We ran DFT-PBE on Cr3Fe3Ge2 in P-6m2 and found that its net spin moment is 0.7 μ_B/atom.

When Hf2Pd in I4/mmm is calculated with DFT-PBE, the wavenumber of the lowest-lying optical phonon at the Brillouin zone centre (negative if imaginary) is 109.4 cm-1.

We ran DFT-PBEsol on Ga2AlBAs4 in P3m1 (-4.5% axial strain in the [1-100] direction) and found that its wavenumber of the lowest-lying optical phonon at the Brillouin zone centre (negative if imaginary) is 46.58 cm-1.

When Nb2MoO6 in P42/mnm is calculated with PET-OMat-S (machine-learned potential) (remark: doubtful: it relaxed to a cell whose proportions differ from the given one's by over 8%; without LO-TO splitting), the top zone-centre optical mode is 661 cm-1.

We ran DFT-PBEsol on SnGa2O4 in Ama2 and found that its largest Sn–ligand distance in the first coordination shell is 2.252 Å.

We ran DFT-PBE on La5MnPb3 in P63/mcm and found that its net spin moment is 0.3 μ_B/atom.

We ran DFT-PBE on KNbO3 in Pm-3m (+2.4% uniaxial strain along [111], other dimensions held) and found that its strain-induced change in total energy is 6.549 meV atom⁻¹ and its tension-positive uniaxial stress is 6.885 GPa.

When GeSiN2O in P21 is calculated with DFT-PBEsol (remark: doubtful), the harmonic average of the effective mass of holes over crystal directions is 2.017 m0.